Simulation summary

A Zn atom (bonded to 4 O; 3.92 Å from the defect) at interstitial H (charge -1; as a hydroxyl; nearest metals Ga at 2.4 Å, Zn at 2.4 Å, Zn at 2.8 Å, Zn at 3.0 Å and Zn at 3.1 Å) in amorphous Ga-Zn-O with Ga:Zn = 1:5 was studied in r²SCAN (remark: not checked against measurements; a learned potential made the glass; metals trap two of the electrons, and in HSE06 such forms are almost never as stable as charge +1; includes a lasting rearrangement of the glass; without the cell's charged background, about 0.2 eV higher per unit of positive charge; with the core hole its sign may differ), where its Zn 1s binding energy shift without final-state effects, relative to the Zn average in the defect-free film equals 0.26 eV and its initial-state Zn 1s core-level binding energy shift relative to the same atom in the defect-free structure equals -0.03 eV.
A Zn atom (bonded to 4 O; to 3 O without the defect; 2.50 Å from the defect) at interstitial H (charge +1; as a hydroxyl; nearest metals Ga at 2.4 Å, Zn at 2.5 Å, Zn at 2.5 Å, Ga at 2.6 Å and Ga at 2.8 Å) in amorphous Ga-Zn oxide (Ga:Zn = 5:1) was studied in r²SCAN (remark: not checked against measurements; a learned potential made the glass; without the cell's charged background, about 0.2 eV higher per unit of positive charge; with the core hole its sign may differ), where its Zn 1s binding energy shift without final-state effects, relative to the Zn average in the defect-free film equals 0.45 eV and its initial-state Zn 1s core-level binding energy shift relative to the same atom in the defect-free structure equals 0.24 eV.
Within r²SCAN, a Zn atom (bonded to 4 O; 3.91 Å from the defect) at interstitial H (charge -1; as H on metal; nearest metals Zn at 1.9 Å, In at 1.9 Å, Zn at 1.9 Å, Zn at 3.2 Å and Zn at 3.2 Å) in amorphous In-Zn-O with In:Zn = 1:2 (remark: not checked against measurements; a learned potential made the glass; usually not the lowest form at this charge; includes a lasting rearrangement of the glass; without the cell's charged background, about 0.2 eV higher per unit of positive charge; with the core hole its sign may differ) is found to have a Zn 1s binding energy shift without final-state effects, relative to the Zn average in the defect-free film of -0.16 eV and an initial-state Zn 1s core-level binding energy shift relative to the same atom in the defect-free structure of -0.14 eV.
A Zn atom (bonded to 4 O; 2.61 Å from the defect) (the higher in shift of 2 such) at an O vacancy holding two H (charge +2; as one H on metal and a hydroxyl; the missing O was bonded to 3 In and 1 Zn; nearest metals In at 2.0 Å, Zn at 2.3 Å, In at 2.4 Å, In at 2.8 Å and Zn at 2.8 Å) in amorphous multicomponent oxide with In, Ga and Zn cations in a mole ratio of 2:1:3 was studied in r²SCAN (remark: not checked against measurements; a learned potential made the glass; without the cell's charged background, about 0.2 eV higher per unit of positive charge; with the core hole its sign may differ), where its Zn 1s binding energy shift without final-state effects, relative to the Zn average in the defect-free film equals 0.01 eV and its initial-state Zn 1s core-level binding energy shift relative to the same atom in the defect-free structure equals 0.15 eV.
A Zn atom (bonded to 4 O; 3.52 Å from the defect) at an O vacancy holding one H (charge +1; as H on metal; the missing O was bonded to 1 Ga and 3 Zn; nearest metals Zn at 1.7 Å, Zn at 2.1 Å, Ga at 2.7 Å, Zn at 2.7 Å and Ga at 3.5 Å) in amorphous multicomponent oxide with In, Ga and Zn cations in a mole ratio of 1:3:6 was studied in r²SCAN (remark: not checked against measurements; a learned potential made the glass; without the cell's charged background, about 0.2 eV higher per unit of positive charge; with the core hole its sign may differ), where its Zn 1s binding energy shift without final-state effects, relative to the Zn average in the defect-free film equals 0.01 eV and its initial-state Zn 1s core-level binding energy shift relative to the same atom in the defect-free structure equals 0.01 eV.
Within r²SCAN, a Zn atom (bonded to 4 O; 3.09 Å from the defect) at an O vacancy (charge +2; the missing O was bonded to 1 In, 2 Ga and 1 Zn; nearest metals In at 2.3 Å, Ga at 2.3 Å, Ga at 2.4 Å, Zn at 2.9 Å and Ga at 3.0 Å) in amorphous multicomponent oxide with In, Ga and Zn cations in a mole ratio of 3:2:1 (remark: not checked against measurements; a learned potential made the glass; without the cell's charged background, about 0.2 eV higher per unit of positive charge; with the core hole its sign may differ) is found to have a Zn 1s binding energy shift without final-state effects, relative to the Zn average in the defect-free film of 0.23 eV and an initial-state Zn 1s core-level binding energy shift relative to the same atom in the defect-free structure of 0.28 eV.
A Zn atom (bonded to 4 O; 3.95 Å from the defect) at an O vacancy holding one H (charge +1; as H on metal; the missing O was bonded to 1 In and 3 Zn; nearest metals In at 2.0 Å, Zn at 2.1 Å, Zn at 2.3 Å, Zn at 3.1 Å and Zn at 3.2 Å) in amorphous In-Zn-O with In:Zn = 1:5 was studied in r²SCAN (remark: not checked against measurements; a learned potential made the glass; without the cell's charged background, about 0.2 eV higher per unit of positive charge; with the core hole its sign may differ), where its Zn 1s binding energy shift without final-state effects, relative to the Zn average in the defect-free film equals -0.10 eV and its initial-state Zn 1s core-level binding energy shift relative to the same atom in the defect-free structure equals 0.01 eV.
Within r²SCAN, a Zn atom (bonded to 4 O; 2.37 Å from the defect) at interstitial H (charge -1; as a hydroxyl; nearest metals Zn at 2.4 Å, In at 2.6 Å, In at 2.7 Å, Zn at 2.8 Å and In at 2.9 Å) in amorphous In-Zn oxide (In:Zn = 2:1) (remark: not checked against measurements; a learned potential made the glass; it may ionize in a larger cell; metals trap two of the electrons, and in HSE06 such forms are almost never as stable as charge +1; includes a lasting rearrangement of the glass; without the cell's charged background, about 0.2 eV higher per unit of positive charge; with the core hole its sign may differ) is found to have a Zn 1s binding energy shift without final-state effects, relative to the Zn average in the defect-free film of -0.17 eV and an initial-state Zn 1s core-level binding energy shift relative to the same atom in the defect-free structure of 0.29 eV.
A Zn atom (bonded to 4 O; 2.14 Å from the defect) at an O vacancy (charge 0; the missing O was bonded to 2 Ga and 1 Zn; nearest metals Ga at 1.4 Å, Ga at 1.7 Å, Zn at 2.1 Å, Ga at 3.5 Å and Ga at 3.8 Å) in amorphous Ga-Zn-O with Ga:Zn = 2:1 was studied in r²SCAN (remark: not checked against measurements; a learned potential made the glass; with the core hole its sign may differ), where its Zn 1s binding energy shift without final-state effects, relative to the Zn average in the defect-free film equals 0.39 eV and its initial-state Zn 1s core-level binding energy shift relative to the same atom in the defect-free structure equals 0.47 eV.
A Zn atom (with a share of the trapped electrons; neighbours O at 1.90, 1.96 and 2.08 Å; nearest metal Zn at 2.62 Å; 3.04 Å from the defect) at interstitial H (charge -1; as a hydroxyl; nearest metals Ga at 2.3 Å, In at 2.8 Å, In at 2.8 Å, In at 2.9 Å and Ga at 2.9 Å) in amorphous multicomponent oxide with In, Ga and Zn cations in a mole ratio of 2:3:1 was studied in r²SCAN (remark: not checked against measurements; a learned potential made the glass; metals trap two of the electrons, and in HSE06 such forms are almost never as stable as charge +1; includes a lasting rearrangement of the glass; without the cell's charged background, about 0.2 eV higher per unit of positive charge; with the core hole its sign may differ), where its Zn 1s binding energy shift without final-state effects, relative to the Zn average in the defect-free film equals 0.92 eV and its initial-state Zn 1s core-level binding energy shift relative to the same atom in the defect-free structure equals 0.74 eV.
Within r²SCAN, a Zn atom (bonded to 4 O; 2.36 Å from the defect) at interstitial H (charge -1; as a hydroxyl; nearest metals Zn at 2.4 Å, In at 2.5 Å, Zn at 2.6 Å, Zn at 3.0 Å and In at 3.0 Å) in amorphous multicomponent oxide with In, Ga and Zn cations in a mole ratio of 2:1:2 (remark: not checked against measurements; a learned potential made the glass; it may ionize in a larger cell; metals trap two of the electrons, and in HSE06 such forms are almost never as stable as charge +1; includes a lasting rearrangement of the glass; without the cell's charged background, about 0.2 eV higher per unit of positive charge; with the core hole its sign may differ) is found to have a Zn 1s binding energy shift without final-state effects, relative to the Zn average in the defect-free film of -0.40 eV and an initial-state Zn 1s core-level binding energy shift relative to the same atom in the defect-free structure of -0.01 eV.
A Zn atom (bonded to 5 O; 3.47 Å from the defect) at an O vacancy holding one H (charge +1; as H on metal; the missing O was bonded to 2 Ga and 1 Zn; nearest metals Zn at 1.9 Å, Ga at 2.0 Å, Ga at 3.1 Å, Zn at 3.3 Å and Zn at 3.5 Å) in amorphous Ga-Zn oxide (Ga:Zn = 1:1) was studied in r²SCAN (remark: not checked against measurements; a learned potential made the glass; without the cell's charged background, about 0.2 eV higher per unit of positive charge; with the core hole its sign may differ), where its Zn 1s binding energy shift without final-state effects, relative to the Zn average in the defect-free film equals -0.34 eV and its initial-state Zn 1s core-level binding energy shift relative to the same atom in the defect-free structure equals 0.51 eV.
A Zn atom (bonded to 4 O; to 5 O without the defect; 2.16 Å from the defect) at an O vacancy holding one H (charge +1; as H on metal; the missing O was bonded to 2 Ga and 1 Zn; nearest metals Ga at 1.8 Å, Ga at 1.9 Å, Zn at 2.2 Å, Ga at 2.9 Å and Zn at 3.4 Å) in amorphous multicomponent oxide with In, Ga and Zn cations in a mole ratio of 1:3:2 was studied in r²SCAN (remark: not checked against measurements; a learned potential made the glass; without the cell's charged background, about 0.2 eV higher per unit of positive charge; with the core hole its sign may differ), where its Zn 1s binding energy shift without final-state effects, relative to the Zn average in the defect-free film equals 0.77 eV and its initial-state Zn 1s core-level binding energy shift relative to the same atom in the defect-free structure equals 0.84 eV.
Within r²SCAN, a Zn atom (bonded to 4 O; 3.44 Å from the defect) at an O vacancy holding one H (charge +1; as H on metal; the missing O was bonded to 4 Zn; nearest metals Zn at 1.7 Å, Zn at 1.9 Å, Zn at 2.1 Å, Zn at 2.4 Å and Zn at 3.4 Å) in amorphous Ga-Zn oxide (Ga:Zn = 1:2) (remark: not checked against measurements; a learned potential made the glass; without the cell's charged background, about 0.2 eV higher per unit of positive charge; with the core hole its sign may differ) is found to have a Zn 1s binding energy shift without final-state effects, relative to the Zn average in the defect-free film of 0.34 eV and an initial-state Zn 1s core-level binding energy shift relative to the same atom in the defect-free structure of 0.43 eV.
Within r²SCAN, a Zn atom (bonded to 4 O; 3.74 Å from the defect) at an O vacancy (charge 0; the missing O was bonded to 1 Ga and 2 Zn; nearest metals Zn at 1.5 Å, Ga at 1.7 Å, Zn at 1.9 Å, Ga at 3.2 Å and In at 3.6 Å) in amorphous multicomponent oxide with In, Ga and Zn cations in a mole ratio of 1:4:1 (remark: not checked against measurements; a learned potential made the glass; includes a lasting rearrangement of the glass; with the core hole its sign may differ) is found to have a Zn 1s binding energy shift without final-state effects, relative to the Zn average in the defect-free film of 0.10 eV and an initial-state Zn 1s core-level binding energy shift relative to the same atom in the defect-free structure of -0.06 eV.